First-principles data

formula & system & theory & remark & result \\
\hline
clean copper (111) surface & reaction [C5H7O2]* + Hf(MeCp)2Me(OMe) → Me* + [C5H7O2]Hf(MeCp)2(OMe)* (Hf(MeCp)2Me(OMe) = methoxo(methyl)bis(methylcyclopentadienyl)hafnium) at a full inhibitor layer of acetylacetone (enol) (bound by Hacac → C5H7O2* + ½ H2; 2.7 per nm²), 1.48 nm² slab cell, gas phase at 10 Pa & transition-state theory on rev-vdW-DF2//r2SCAN+rVV10 & not checked against measurements; a product has no bond to the surface, and might desorb; from a constrained structure, not a true saddle; the true top may be higher; with estimated vibrations & log10 of the reverse rate constant in s⁻¹ (250 °C) -6.8 \\
amorphous HfO2 surface with an OH density of 6.7 nm⁻² & reaction [C2H5O]* + HfI4 → I* + [C2H5O]HfI3 at a full inhibitor layer of ethanol (bound by EtOH + OH* → C2H5O* + H2O; 5.9 per nm²), less one molecule per cell,, 1.19 nm² slab cell, gas phase at 10 Pa & transition-state theory on optB88-vdW//r2SCAN+rVV10 & not checked against measurements; a lower path may exist; from a constrained structure, not a true saddle; in the adsorbed product the ligand only bridges to the surface; one patch of a glass that a learned potential made; the top may be a constrained point on the way into the layer; with estimated vibrations & log10 of the reverse rate constant in s⁻¹ (250 °C) 0.9 \\
amorphous SiO2 surface with an OH density of 4.1 nm⁻² & reaction O-H* + HfCp(NMe2)3 → O-Hf(C5H5)(NMe2)2* + HNMe2 (HfCp(NMe2)3 = (cyclopentadienyl)tris(dimethylamido)hafnium) at a full inhibitor layer of methanesulfonic acid (bound by MeSO3H + OH* → CH3SO3* + H2O; 3.4 per nm²), less one molecule per cell,, 1.45 nm² slab cell, gas phase at 10 Pa & transition-state theory on ωB97M-V//r2SCAN+rVV10 & not checked against measurements; a spectator ligand has slipped on or left its metal; an unconfirmed saddle; one patch of a glass that a learned potential made; the slab has a lower form; with estimated vibrations & log10 of the reverse rate constant in s⁻¹ (250 °C) 11.9 \\
clean molybdenum (110) surface & reaction Mo(NMe2)4 → C8H23MoN4* + H* (by C-H scission; Mo(NMe2)4 = tetrakis(dimethylamido)molybdenum) at a full inhibitor layer of acetic acid (bound by AcOH → C2H3O* + O* + ½ H2; 3.9 per nm²), 1.54 nm² slab cell, gas phase at 10 Pa & transition-state theory on optB88-vdW//r2SCAN+rVV10 & not checked against measurements; a product has no bond to the surface, and might desorb; an unconfirmed saddle; with estimated vibrations & log10 of the reverse rate constant in s⁻¹ (250 °C) 6.0 \\
clean tungsten (110) surface & reaction Hf(MeCp)2Me(OMe) → C14H19HfO* + H* (by C-H scission; Hf(MeCp)2Me(OMe) = methoxo(methyl)bis(methylcyclopentadienyl)hafnium) at a full inhibitor layer of acetic acid (bound by AcOH → C2H3O2* + ½ H2; 7.4 per nm²), less one molecule per cell,, 1.48 nm² slab cell, gas phase at 10 Pa & transition-state theory on optB88-vdW//r2SCAN+rVV10 & not checked against measurements; a product has no bond to the surface, and might desorb; an unconfirmed saddle; with estimated vibrations & log10 of the reverse rate constant in s⁻¹ (250 °C) 2.0 \\
amorphous Al2O3 surface with an OH density of 7.2 nm⁻² & reaction MoF6 → MoF5* + F* at a full inhibitor layer of bis(dimethylamino)dimethylsilane (bound by SiMe2(NMe2)2 + H* → SiC4H12N* + C2H7N; 1.8 per nm²), 1.11 nm² slab cell, gas phase at 10 Pa & transition-state theory on HSE06-D3(BJ)//r2SCAN+rVV10 & not checked against measurements; from a constrained structure, not a true saddle; in the adsorbed product the ligand only bridges to the surface; its electronic state is in doubt; one patch of a glass that a learned potential made; other bonds change too; the slab has a lower form; the top may be a constrained point on the way into the layer; with estimated vibrations & log10 of the reverse rate constant in s⁻¹ (400 °C) -3.1 \\
clean ruthenium (0001) surface & reaction HfI4 → HfI3* + I* at a full inhibitor layer of aniline (bound by aniline → C6H6N* + ½ H2; 1.9 per nm²), 1.57 nm² slab cell, gas phase at 10 Pa & transition-state theory on rev-vdW-DF2//r2SCAN+rVV10 & not checked against measurements; an unconfirmed saddle; the inhibitors move aside, over an unknown barrier; with estimated vibrations & log10 of the reverse rate constant in s⁻¹ (250 °C) 11.9; log10 of the reaction probability per collision (250 °C) 0.0 \\
bare TiN(100) & reaction [C4H10O3Si]H* + MoCl5 → [C4H10O3Si]MoCl4* + HCl at a full inhibitor layer of butyltrihydroxysilane (bound by Si(nBu)(OH)3 → SiC4H11O3* + ½ H2; 5.6 per nm²), less one molecule per cell,, 1.78 nm² cell, gas at 10 Pa & transition-state theory on rev-vdW-DF2//r2SCAN+rVV10 & not checked against measurements; with estimated vibrations & log10 of the reverse rate constant in s⁻¹ (400 °C) 9.5; log10 of the reaction probability per collision (400 °C) -12.4 \\